Calculated properties

crystal & symmetry & functional & result \\
\hline
MgRuGa & Amm2 & DFT (r2SCAN) & absorption cross section per unit volume of a small sphere in water from 400 to 700 nm 18 μm²/μm³; absorption cross section per unit volume of a small sphere in water from 700 to 1350 nm 6.4 μm²/μm³ \\
NiSnTe4 & P2/m & r²SCAN+rVV10 & CIELAB lightness 82; CIELAB a* -1; CIELAB yellow-blue coordinate b* 4; CIELAB chroma 4 \\
Zn(HF)2(AsF6)2 & P-1 & r²SCAN + spin-orbit coupling & magnitude of the valence-band spin splitting 0.00 meV; linear spin-splitting coefficient for holes 0.00 eV Å; spin-orbit-induced spin splitting in the conduction band 0.00 meV; conduction-band spin-splitting constant α 0.00 eV Å \\
Hg2CdTeSe2 & Cmc21 & GW (G₀W₀@HSE06) & calculated direct band gap 0.58 eV; Z_VBM 0.73; quasiparticle renormalization factor Z at the CBM 0.75 \\
Ag2GaSnS4 & I-4 & DFT (r2SCAN) & 4d orbital population per Ag atom (occupied states) 9.8; Ag 4d-band center vs. E_F (occupied states) -4.00 eV; 4s orbital population per Ga atom (occupied states) 1.0; Ga 4s-band center vs. E_F (occupied states) -9.17 eV; 4p orbital population per Ga atom (occupied states) 1.7; 5s orbital population per Sn atom (occupied states) 1.6 \\
Zr2AgGa3 & Cm & DFT (r2SCAN) & ħω_p 3.07 eV; Fermi-surface rms average of v_F 4.32 ×10⁵ m/s; ρ·λ 23.2 ×10⁻¹⁶ Ω m²; minimum plasma frequency 2.49 eV; maximum Drude plasma frequency 3.73 eV; ρλ product along the best axis 16.3 ×10⁻¹⁶ Ω m² \\
La4RhPt2 & C2/m & DFT (r2SCAN) & elastic constant C46 -3.0 GPa \\
Cs3InSb2 & Ibam & r²SCAN+rVV10 & a-axis hole effective mass 1.2 m_0; hole eff. mass (c direction) 1.4 m_0; effective hole mass parallel to b 4.2 m_0 \\
Y6CN2S3 & C2/m & DFT (r2SCAN) & elastic shear modulus 82.8 GPa; tensile modulus 202 GPa; Poisson coefficient 0.22; density 5.12 g/cm³; bulk modulus B 121 GPa; universal anisotropy index A^U 0.21 \\
BiPaV2O8 & I-4m2 & DFT (r2SCAN) & average volume per atom 13.9 A^3/atom \\
Cs2Li4BiSb & Pmm2 & r²SCAN+rVV10 & average QTAIM charge of Cs 0.67 e; average QTAIM charge of Li 0.85 e; average QTAIM charge of Bi -2.35 e; average QTAIM charge of Sb -2.40 e \\
MnN2S2 & P-1 & r²SCAN+rVV10 & V_zz(Mn) 0.47 ×10²¹ V/m²; EFG asymmetry (Mn) 0.98; magnitude of the Mn quadrupole coupling constant 3.78 MHz; maximum manganese nuclear quadrupole resonance (NQR) frequency 1.00 MHz \\
AuTe2Br & Cm & r²SCAN+rVV10 & formation enthalpy -0.21 eV atom⁻¹ \\
Pd3Se8 & R-3 & DFT (r2SCAN) & unscreened Drude plasma frequency ħω_p 2.87 eV; smallest principal value of unscreened ħω_p 2.77 eV; position of the lowest plasmon resonance 20.64 eV; fraction of incident sunlight absorbed by an opaque specimen 51 %; luminous transmittance of a 10 nm thick film 37 %; hyperbolic bandwidth 0.00 eV \\
CePt5Sb & P-1 & DFT (r2SCAN) & ρλ along the worst axis 55.3 ×10⁻¹⁶ Ω m² \\
KLiPa2S6 & R3 & r²SCAN+rVV10 & in-plane (ab) electron effective mass 15 m_0; m_e* along c 10 m_0 \\